When ZrInCuS$_3$ in P2$_1$/m, monoclinic is calculated with r2SCAN, the m$_e$*[010] is 0.53 m₀, the m$_e$* (4° from a*) is 0.83 m₀ and the effective mass m$_n$* for electrons 4° away from the c axis is 2.3 m₀.